DFT (r2SCAN) predicts that Ti-doped Cu Σ5 (310)[001] symmetric tilt grain boundary (fcc) (replacing copper 2.1 Å from the grain-boundary plane, one solute atom for every 0.81 nm²) (remark: this method missed its lab check) has a segregation energy from a substitutional site in bulk Cu (negative if bound) of -0.21 eV.